Ca2RuNiGe2 (P-4m2) by HSE06 hybrid DFT (remark: without LO-TO splitting) → ω_max(Γ) 265 cm^-1
TaTiW2 (Fm-3m, cubic) by r2SCAN meta-GGA (remark: without LO-TO splitting) → ω_max(Γ) 265 cm^-1